Compound, Method, Remark, Reaction enthalpy at 298 K [kJ/mol]
gas-phase reaction Zn(iPr)Cl → ZnHCl + propene, ωB97M(2)//PBE0-D3(BJ), not checked against measurements, 90.8
gas-phase reaction BCl2(NMe2) → BHCl2 + MeN=CH2, CCSD(T)//PBE0-D3(BJ), not checked against measurements, 226.3